Calculated properties

crystal & case & method & total magnetic moment per atom [μB/atom] \\
\hline
perovskite gadolinium scandate & -2% uniaxial strain along [001] & r2SCAN & 1.4 \\